Simulation summary

Compound  Symmetry  Functional  Result
C36H24N6O8S4Zn2  P-1  r2SCAN+rVV10  mean Bader effective charge QB of N -1.31 e; mean Bader effective charge QB of H 0.08 e; mean Bader effective charge QB of Zn 1.38 e; mean Bader effective charge QB of C 0.36 e; mean Bader effective charge QB of O -1.26 e; mean Bader effective charge QB of S 0.10 e
CeCmV2O8  I-4m2  r2SCAN+U  mean Bader effective charge QB of Ce 2.25 e; average Bader charge of Cm 2.24 e; mean Bader effective charge QB of V 2.28 e; mean Bader effective charge QB of O -1.13 e
Sr2GaRuO6  C2/m  r²SCAN  mean Bader effective charge QB of Sr 1.63 e; mean Bader effective charge QB of Ga 2.05 e; mean Bader effective charge QB of Ru 2.11 e; mean Bader effective charge QB of O -1.24 e
Nd4Si2O7Se3  I41/amd  r²SCAN  mean Bader effective charge QB of Nd 2.11 e; mean Bader effective charge QB of Si 3.31 e; mean Bader effective charge QB of O -1.61 e; mean Bader effective charge QB of Se -1.26 e
Sc2MgAl  P4/mmm  r²SCAN  mean Bader effective charge QB of Sc 1.17 e; mean Bader effective charge QB of Al -2.05 e
Ta3SiC  Cmcm  r²SCAN  mean Bader effective charge QB of Ta 1.14 e; mean Bader effective charge QB of Si -1.43 e; mean Bader effective charge QB of C -2.00 e
ordered Ag2Te0.5Se0.5  C2/c  r²SCAN  mean Bader effective charge QB of Ag 0.25 e; mean Bader effective charge QB of Te -0.37 e; mean Bader effective charge QB of Se -0.64 e
K2Cu2MgCl6  C2/m  r2SCAN+rVV10  mean Bader effective charge QB of K 0.87 e; mean Bader effective charge QB of Cu 0.59 e; mean Bader effective charge QB of Mg 1.74 e; mean Bader effective charge QB of Cl -0.78 e
HgBeS2  Pmn21  r²SCAN  mean Bader effective charge QB of Hg 0.60 e; mean Bader effective charge QB of Be 1.68 e; mean Bader effective charge QB of S -1.14 e
PdBr3F  C2/m  r²SCAN  mean Bader effective charge QB of Pd 0.84 e; mean Bader effective charge QB of Br -0.07 e; mean Bader effective charge QB of F -0.61 e
Ti5FeIr4  P4/mmm  r²SCAN  mean Bader effective charge QB of Ti 1.48 e; mean Bader effective charge QB of Fe -1.15 e; mean Bader effective charge QB of Ir -1.57 e
Hf3ZnAl3  C2/m  r²SCAN  mean Bader effective charge QB of Hf 0.97 e; mean Bader effective charge QB of Zn -1.60 e; mean Bader effective charge QB of Al -0.44 e
CsGaSnS4  P21/m  r2SCAN+rVV10  mean Bader effective charge QB of Cs 0.85 e; mean Bader effective charge QB of Ga 1.30 e; mean Bader effective charge QB of Sn 1.60 e; mean Bader effective charge QB of S -0.94 e
Ca4YAg5  P4/mmm  r²SCAN  mean Bader effective charge QB of Ca 1.34 e; mean Bader effective charge QB of Y 1.60 e; mean Bader effective charge QB of Ag -1.39 e
Ag3MnSc3S8  R-3m  r²SCAN  mean Bader effective charge QB of Ag 0.54 e; mean Bader effective charge QB of Mn 1.38 e; mean Bader effective charge QB of Sc 1.87 e; mean Bader effective charge QB of S -1.08 e
Ca2Pt3Ge2  C2/m  r²SCAN  mean Bader effective charge QB of Ca 1.40 e; mean Bader effective charge QB of Pt -0.97 e; mean Bader effective charge QB of Ge 0.06 e
Sr3P3N7  P2/c  r²SCAN  mean Bader effective charge QB of Sr 1.56 e; mean Bader effective charge QB of P 3.57 e; mean Bader effective charge QB of N -2.20 e
Ti4NbNi4P4  I4/m  r²SCAN  mean Bader effective charge QB of Ti 1.37 e; mean Bader effective charge QB of Nb 0.45 e; mean Bader effective charge QB of Ni -0.14 e; mean Bader effective charge QB of P -1.34 e
Y2CoP  P21/m  r²SCAN  mean Bader effective charge QB of Y 1.55 e; mean Bader effective charge QB of Co -1.32 e; mean Bader effective charge QB of P -1.79 e
Ti4In3Ga  P4/mmm  r²SCAN  mean Bader effective charge QB of Ti 0.89 e; mean Bader effective charge QB of In -0.83 e; mean Bader effective charge QB of Ga -1.05 e
CeMn2B6  Immm  r²SCAN  mean Bader effective charge QB of Ce 1.53 e; mean Bader effective charge QB of Mn 0.74 e; mean Bader effective charge QB of B -0.50 e
Rb2MgH3F  Immm  r²SCAN  mean Bader effective charge QB of Rb 0.80 e; mean Bader effective charge QB of Mg 1.70 e; mean Bader effective charge QB of H -0.79 e; mean Bader effective charge QB of F -0.93 e
CaNiIrP2  I-4m2  r²SCAN  mean Bader effective charge QB of Ca 1.38 e; mean Bader effective charge QB of Ni 0.14 e; mean Bader effective charge QB of Ir -0.63 e; mean Bader effective charge QB of P -0.45 e
AgTaO3  R-3  r²SCAN  mean Bader effective charge QB of Ag 0.74 e; mean Bader effective charge QB of Ta 2.97 e; mean Bader effective charge QB of O -1.24 e
SrMg16Al12  R3m  r²SCAN  mean Bader effective charge QB of Sr 1.08 e; mean Bader effective charge QB of Mg 1.33 e; mean Bader effective charge QB of Al -1.87 e
Ba2Zn3  Cmce  r²SCAN  mean Bader effective charge QB of Ba 0.99 e; mean Bader effective charge QB of Zn -0.66 e
Sc3Ni8Sn  R3m  r²SCAN  mean Bader effective charge QB of Sc 1.52 e; mean Bader effective charge QB of Ni -0.58 e; mean Bader effective charge QB of Sn 0.08 e
CoMn2O6  Cmce  r2SCAN+U+rVV10  mean Bader effective charge QB of Co 1.68 e; mean Bader effective charge QB of Mn 2.00 e; mean Bader effective charge QB of O -0.95 e
Pd8ZnIn2  C2/m  r²SCAN  mean Bader effective charge QB of Pd -0.26 e; mean Bader effective charge QB of Zn 0.54 e; mean Bader effective charge QB of In 0.79 e
SrMgCu2  Pmmn  r²SCAN  mean Bader effective charge QB of Sr 1.32 e; mean Bader effective charge QB of Mg 1.27 e; mean Bader effective charge QB of Cu -1.29 e
Pd3SnTe  Pmc21  r²SCAN  mean Bader effective charge QB of Pd -0.29 e; mean Bader effective charge QB of Sn 0.74 e; mean Bader effective charge QB of Te 0.12 e
Fe6Al2B  Fm-3m  r²SCAN  mean Bader effective charge QB of Fe -0.26 e; mean Bader effective charge QB of Al 1.26 e; mean Bader effective charge QB of B -0.95 e